Q: What does r2SCAN meta-GGA give for Si substituting for P in CuAu-ordered Ga2PAs in P-4m2 (under +1% of biaxial strain in the (001) plane, 12.5% Si)?
A: The calculated max. energy gap near EF is 1.126 eV and the calculated energy gap between occupied and unoccupied states is 0.000 eV.
Experimentally, undoped GaP0.5As0.5 (alloy, F-43m) has a band gap of 2.05 eV.

Task: estimate the vdW-DF2 result for a C substitutional on N in layered hexagonal aluminum nitride (on 1 of 24 sublattice sites) (remark: doubtful: it includes the strain energy of another functional's geometry).
Answer: substitutional energy 4.16 eV

Q: What does HSE06 hybrid DFT give for Ge2 Se1 Sn1 Te2(11-20) surface in No. 156 (8.3 Å thick)?
A: The conduction band minimum below the vacuum level is 3.94 eV.

Task: estimate the HSE06@PBE result for a (100) film of HfO2 (about 12 Å thick).
Answer: calculated Eg^dir 5.987 eV

Task: estimate the DFT-LDA result for ordered Sn0.5Ge0.5(10-10) surface in No. 186 (d_slab = 11.2 Å, hydrogen termination).
Answer: IP 4.51 eV

Q: What does r²SCAN+D3(BJ) give for an isolated sheet of Hg1 Pb1 Te2 in No. 156 (N = 2 layers)?
A: The average nearest-neighbor distance is 2.890 angstrom, the thickness t measured between outermost atomic centres is 13.96 angstrom and the average interlayer spacing is 8.238 angstrom.

Task: estimate the DFT (PBE) result for RuFeNiAl in F-43m.
Answer: density of states N(E) averaged over approximately EF ± 0.4 eV 0.709 states/eV per atom and maximum atom-resolved spin moment 2.972 μB

Task: estimate the DFT (PBE) result for Sb substituting for Ge in GeSi11 in P3m1 (1 in 4).
Answer: calculated max. energy gap near EF 0.406 eV and calculated energy gap between occupied and unoccupied states 0.000 eV

Q: What does DFT (PBEsol) give for clinopyroxene magnesium metagermanate(001) surface in No. 15 (5.1 Å thick) (remark: doubtful)?
A: The average nearest-neighbor distance is 1.817 angstrom and the shortest interatomic distance d_min is 1.699 angstrom.

Task: estimate the SCAN result for a neutral N interstitial in Al in Fm-3m (27-atom cell) (remark: doubtful: the k-mesh, or the interpolation on it, may be too coarse).
Answer: density of states N(E) averaged over approximately EF ± 0.4 eV 0.363 states/eV per atom

Q: What does PET-MAD-S 1.6 (machine-learned potential) give for Cd2 S1 Te2 Zn1 in No. 156?
A: The volume per atom is 29.5 Å³/atom.

Q: What does MACE-MPA-0 (machine-learned potential) give for O4 Sn3 Zn1 in No. 2 (remark: doubtful: it relaxed to a cell whose proportions differ from the given one's by over 8%)?
A: The ΔHf is -1.36 eV atom⁻¹.

Q: What does DFT-LDA give for ordered InSe0.25S0.75 in No. 221?
A: The elastic-constant Debye temperature TD is 204.6 K.

Q: What does PBE0@PBE give for 3C-silicon carbide(110) surface in No. 216 (d_slab = 9.2 Å, hydrogen termination)?
A: The IP is 6.08 eV.

Task: estimate the DFT-LDA result for the (111) surface of L12 ScAl3 in Pm-3m (14.1 Å film).
Answer: density of states N(E) averaged over approximately EF ± 0.2 eV 0.421 states/eV per atom

Q: What does r²SCAN+rVV10 give for ordered InP0.2As0.8(100) surface in No. 82 (9.6 Å thick) (remark: doubtful: it includes the strain energy of another functional's geometry)?
A: The E_surf is 0.98 J m-2.